First-principles data

When La2ScAg2 (P4/mbm) is calculated with DFT (r2SCAN), the ratio of absorption cross-section to particle volume for a small sphere suspended in water at wavelengths of 400 to 700 nm is 26 μm²/μm³ and the ratio of absorption cross-section to particle volume for a small sphere suspended in water at wavelengths of 700 to 1350 nm is 5.7 μm²/μm³.

When C14H18CuIN4S2 (C2/c) is calculated with r2SCAN+rVV10, the enthalpy of formation is -0.08 eV per atom.

We ran DFT (r2SCAN) on SrScMg4 (F-43m) and found that its lightness (L*) is 74, its CIELAB red-green coordinate a* is -5, its CIE 1976 b* coordinate is -14 and its chroma in the CIE L*a*b* colour space is 15.

When Ba8CuN2 (C2/m) is calculated with r2SCAN+rVV10, the magnetization M is 0.06 μ_B/atom.

When Ti2Pd2Ag2InAl (P-4m2) is calculated with DFT (r2SCAN), the volume scaling exponent of the magnetic moment is 17.6 and the bulk modulus is 135 GPa.

When Ba3Ta2VO9 (P-3m1) is calculated with hybrid DFT (HSE06), the calculated E_g^dir is 2.19 eV and the calculated electronic band gap E_g with SOC included is 1.92 eV.

We ran DFT (r2SCAN) on RbTa(PO4)2 (C2/m) and found that its hole mass along an axis tilted 15° from [10−1] is 3.0 mₑ, its effective mass of holes in the b direction is 3.1 mₑ and its hole mass along an axis tilted 13° from [101] is 26 mₑ.

When TiTa5Mn6 (Cmmm) is calculated with DFT (r2SCAN), the average Bader charge of Ti is 1.31 e, the average Bader charge of Ta is 0.68 e and the average Bader charge of Mn is -0.79 e.

We ran r2SCAN+U+rVV10 on CsNaCoBr4 (P21/m) and found that its highest spin moment in any atom-centred sphere is 2.58 μB.

When ScCrTeO6 (P-31c) is calculated with r2SCAN+U, the paramagnetic Curie temperature θ_p is -37 K.

When Ba2BiNbO6 (R-3) is calculated with r2SCAN shifted to the HSE06 gap + spin-orbit coupling, the n(E ⊥ c) at 589 nm is 2.43 and the refractive index n in the crystallographic c direction at λ = 589 nm is 2.42.

We ran DFT (r2SCAN) on CsTe2O6 (Fd-3m) and found that its 5p orbital population per Cs atom (occupied states) is 6.0, its occupied Cs 5p band center relative to the Fermi level is -8.36 eV, its 5s orbital population per Te atom (occupied states) is 0.9, its occupied Te 5s band center relative to the Fermi level is -10.89 eV, its 5p orbital population per Te atom (occupied states) is 1.3 and its occupied Te 5p band center relative to the Fermi level is -7.97 eV.